DFT results

According to r²SCAN, a neutral O vacancy in Mg4Nb2O9 [P-3c1] (site 6f at 0.29 0 0.25, O-rich) has a formation energy E_f of 6.1 eV.

According to r²SCAN+rVV10, vanadium(V) oxide [Cmcm, #63] has an E_vac − E_CBM (monolayer) of 6.64 eV, a layer height h from lowest to highest nucleus of 4.26 Å, a centre-to-centre layer separation in the crystal of 4.87 Å and a closest interlayer contact distance of 2.85 Å.

According to r²SCAN+rVV10 with HSE06 band edges, a vacancy on the zinc sublattice in ordered ZnTe₀.₅Se₀.₅ [R3m, #160] (Wyckoff position 3a at (0, 0, 0.49), chemical potentials most favourable to the defect) has a defect formation energy ΔHD,q (q = +2, EF = EV) of 2.81 eV, a defect formation energy ΔHD,q (q = 0, EF = EV) of 2.06 eV, a defect formation energy ΔHD,q (q = -1, EF = EV) of 2.12 eV and a defect formation energy ΔHD,q (q = -2, EF = EV) of 2.37 eV.

According to DD-RSH-CAM, a vacancy on the copper sublattice in Cu₂HfTe₂Se [C2/m, #12] (on the 4i (0.29, 0, 0.58) site) has a trap level Et − Ev (−1/0) of 0.02 eV and a trap depth Ec − Et (−1/0) of 0.97 eV.

At the r²SCAN level, the (011) facet of strontium chromate [P2₁/c, #14] (O-terminated, with O and Sr beneath, from the bulk band edges) shows an ionization energy of 7.5 eV.

At the HSE level, the (110) surface of Cu3VSe4 [P-43m] (ending in half a plane of Cu2Se2 over CuVSe2, from the bulk band edges) shows an ionization energy of 5.0 eV.

At the r²SCAN+rVV10 level, the (010) facet of C₆H₈MnO₄ [C2/c, #15] (MnH₂O₂-terminated, with 2 H beneath, from the bulk band edges) shows an EA of 1.9 eV.

At the r²SCAN+rVV10 level, the (100) facet of ordered InAs₀.₂₅P₀.₇₅ [P4̄3m, #215] (terminated by a half layer of AsP, with 2 In beneath) shows a γ_surf of 1.0 J/m².